DFT results

TASK on r2SCAN geometries predicts that Si (Fd-3m) with V on 1.56% of the Si sites (7.7×10²⁰ cm⁻³) (periodic array of neutral dopants, at the undoped r2SCAN lattice, no spin-orbit coupling) (remark: not checked against measurements; its carriers are neither clearly free nor bound; the valence band edge is ill-defined) has a mean energy of the minority-spin V d level in the conduction band above the valence band edge of 2.78 eV, a bottom of the V d level in the conduction band in the minority-spin channel, referenced to the valence band maximum of 2.34 eV, a highest energy of the minority-spin V d-like states in the conduction band above the top of the valence band of 3.18 eV, an electron filling of the minority-spin vanadium d level within the conduction band of 0.0 % and a V weight of the minority-spin V d level in the CB of 32 %.